Computed values

Q: What does r2SCAN+rVV10 give for Ba3TaAs3O (Pnma)?
A: The calculated lowest direct bandgap is 1.36 eV and the calculated energy gap including spin-orbit interaction is 1.31 eV.

Task: estimate the r2SCAN+rVV10 result for Ba2CaLaS4 (P2/m).
Answer: Ca–S nearest-neighbor distance 2.91 angstrom, La–S nearest-neighbor distance 2.93 angstrom and Ba–S nearest-neighbor distance 3.14 angstrom

Q: What does r²SCAN give for BaCa4Co2N4 (P4/ncc)?
A: The AFM–PM transition temperature TN is 12 K, the mean-field estimate of the ordering temperature is 33 K and the paramagnetic Curie temperature θp is -81 K.

Task: estimate the r²SCAN result for Sc2Pt9Sb (P4/mmm).
Answer: average interband contribution to Im(ε) in the 800–2500 nm range 35

Task: estimate the r²SCAN result for ordered LaGe0.5Si0.5 (Pmc2_1).
Answer: average QTAIM atomic volume of La 25.6 Å^3, average QTAIM atomic volume of Ge 27.6 Å^3 and average QTAIM atomic volume of Si 27.0 Å^3

Q: What does r2SCAN+rVV10 give for Cs6AmS4 (P63mc)?
A: The magnitude of the spin contribution to the americium magnetic moment in the presence of SOC is 6.11 μB.

Q: What does r2SCAN+rVV10 give for ordered KBr0.5Cl0.5 (R-3m)?
A: The 3p orbital population per K atom (occupied states) is 6.0, the barycentre of the filled part of the K 3p band referenced to the valence band edge Ev is -11.35 eV, the 4p orbital population per Br atom (occupied states) is 5.8, the barycentre of the filled part of the Br 4p band referenced to the valence band edge Ev is -0.42 eV, the 3p orbital population per Cl atom (occupied states) is 5.8 and the barycentre of the filled part of the Cl 3p band referenced to the valence band edge Ev is -0.98 eV.

Q: What does r²SCAN give for Ni2VS4 (Imma)?
A: The average QTAIM atomic volume of Ni is 11.0 Å^3, the average QTAIM atomic volume of V is 9.0 Å^3 and the average QTAIM atomic volume of S is 20.1 Å^3.

Q: What does r2SCAN+U give for KNa2CeI6 (R3)?
A: The electric field gradient (EFG) Vzz at potassium nuclei is 0.33 ×10²¹ V/m², the K quadrupolar asymmetry parameter ηQ is 0.00, the absolute value of the nuclear quadrupole coupling constant of potassium is 0.480 MHz and the highest ν_NQR(K) is 0.240 MHz.

Task: estimate the r2SCAN+U result for K4NpO5 (P-1).
Answer: Np–O nearest-neighbor distance 2.00 angstrom and K–O nearest-neighbor distance 2.61 angstrom

Task: estimate the r2SCAN+rVV10 result for C7H12Cl3NO4S (P-1).
Answer: 2p orbital population per C atom (occupied states) 2.5, barycentre of the filled part of the C 2p band referenced to the valence band edge Ev -5.96 eV, 1s orbital population per H atom (occupied states) 0.6, barycentre of the filled part of the H 1s band referenced to the valence band edge Ev -6.46 eV, 2p orbital population per O atom (occupied states) 4.6 and barycentre of the filled part of the O 2p band referenced to the valence band edge Ev -4.55 eV

Q: What does r2SCAN+rVV10 shifted to the HSE06 gap give for Rb3AcPu2S6 (C2/m)?
A: The n(589 nm) nearly ⊥ ab is 2.03, the RI at 589 nm (vibration direction 6° from a) is 2.22 and the refractive index nb at 589 nm is 2.25.

Q: What does r²SCAN give for Ag6Au5Zn (C2/m)?
A: The Ag 4d projected DOS at the Fermi level (states/eV per Ag atom) is 0.040, the Au 5d projected DOS at the Fermi level (states/eV per Au atom) is 0.090 and the Zn 3d projected DOS at the Fermi level (states/eV per Zn atom) is 0.005.

Q: What does r²SCAN give for La2PtCu3 (Fmmm)?
A: The N(EF) with SOC is 0.76 per eV per atom and the cohesive energy with SOC is 4.59 eV atom⁻¹.

Task: estimate the r2SCAN+U result for NiMnIn2O6 (P21/c).
Answer: onset of opposite-spin states below the top of the valence band 0.64 eV and energy of the other spin channel's band edge above the conduction band minimum 0.48 eV

Q: What does r2SCAN+rVV10 shifted to the HSE06 gap give for TiC2N6H12F6 (C2/m)?
A: The threshold energy for direct absorption of 1 per micrometer is 4.62 eV, the calculated onset energy in excess of the band gap Eg is 0.23 eV, the threshold energy for direct absorption of 10 per micrometer is 7.20 eV, the optical absorption coefficient for vertical transitions at a wavelength of 589 nm is 0.00 per μm and the η_max of an ideal 0.5 μm thick solar cell (direct transitions only) is 0.0 %.

Task: estimate the r²SCAN result for SrLaMgTaO6 (F-43m).
Answer: ρ_calc 6.96 g cm⁻³

Task: estimate the r²SCAN result for CaRh2 (P63/mmc).
Answer: DOS(EF) 0.62 per eV per atom

Q: What does r²SCAN give for Li2La3AmSb2O12 (P1)?
A: The formation energy from the elements is -2.8 eV atom⁻¹.

Q: What does r2SCAN + spin-orbit coupling give for YCuTe2 (P-42_1m)?
A: The magnitude of the valence-band spin splitting is 0.00 meV, the valence-band spin-splitting coefficient α is 0.13 eV Å and the conduction-band spin splitting is 0.00 meV.

Q: What does r2SCAN+U+rVV10 give for CsTl2MnBr5 (I4/mcm)?
A: The volume is 33 Å3/atom.

Q: What does r²SCAN give for Zr6NiZn2 (P-62m)?
A: The d(log moment)/d(log volume) is 3.24 and the bulk modulus (K) is 104 GPa.

Q: What does r²SCAN give for Fe5Sb2 (Ibam)?
A: The total spin magnetic moment with spin-orbit coupling is 13.14 μB per formula unit.

Task: estimate the r²SCAN result for Sr2ScPd3Sb4 (P-4m2).
Answer: average interband contribution to Im(ε) in the 800–2500 nm range 12